Computed values

crystal  space group  method  result
AgScS$_{2}$  #156  r2SCAN  shear modulus 20.6 GPa; Young's modulus 56.5 GPa; Poisson ratio 0.37; density 4.31 g/cm³; hydrostatic bulk modulus 73.8 GPa; universal anisotropy index 1.8
Ti$_{2}$NiAs$_{2}$  #194  r2SCAN  quadrupole coupling size (Ni) 8.75 MHz; highest NQR line (Ni) 4.38 MHz
KAg3F6  Cmmm  r2SCAN  computed band gap 0.00 eV
Mg$_{2}$HfTi  #160  r2SCAN  nearest neighbours (Hf–Ti) 2.90 Å; nearest neighbours (Mg–Ti) 3.08 Å; nearest neighbours (Mg–Mg) 3.12 Å
Li$_{3}$CeS$_{3}$  #148  HSE06  computed band gap 3.44 eV
CaCrO$_{2}$Br  #12  r²SCAN+U shifted to the HSE06 gap  onset of direct absorption at 1 per μm 4.01 eV; computed onset above band gap 0.01 eV; onset of direct absorption at 10 per μm 4.31 eV; direct absorption at 589 nm 0.00 per μm; efficiency of an ideal solar cell 0.5 μm thick by direct absorption 0.0 %
Ba$_{2}$ScWO$_{6}$  #12  r²SCAN+U  electrons per atom (filled shells, Ba 5p) 5.9; band centre from the valence band top (filled shells, Ba 5p) -12.97 eV; electrons per atom (filled shells, Sc 3d) 1.3; band centre from the valence band top (filled shells, Sc 3d) -4.65 eV; electrons per atom (filled shells, W 5d) 3.2; band centre from the valence band top (filled shells, W 5d) -5.53 eV
LaMgPt2Ga2  P-3m1  r2SCAN  reflectance (450 nm) 39 %; reflectance (550 nm) 46 %; reflectance (633 nm) 57 %; reflectance (650 nm) 58 %
CaAg$_{2}$  #227  r2SCAN  interband ε2 (3 eV) 2.2; interband ε2 (5 eV) 4.7
B2 YIr  -  r2SCAN  interband ε2 (3 eV) 7.9; interband ε2 (5 eV) 14
rock-salt cesium fluoride  #225  r2SCAN  distance to the next valence band 0.01 eV
C$_{7}$H$_{12}$Ag$_{3}$N$_{3}$O$_{6}$S  #2  r²SCAN+rVV10  nearest neighbours (N–H) 1.02 Å; nearest neighbours (C–H) 1.08 Å; nearest neighbours (C–O) 1.26 Å; nearest neighbours (C–C) 1.38 Å; nearest neighbours (O–S) 1.46 Å; nearest neighbours (Ag–N) 2.09 Å